Neutral Cu on the Al site (8-fold site) in tetragonal Co3CuAl4 (P4/mmm, #123) (32-atom cell) was studied in LDA, where its density of states within about 0.4 eV of the Fermi level equals 0.454 states/eV per atom.
Within r2SCAN+rVV10, an Ag substitutional on Au in tetragonal NiAu2 (I4/mmm, #139) (1 in 18) (remark: doubtful: it includes the strain energy of another functional's geometry) is found to have a substitution energy of 0.07 eV.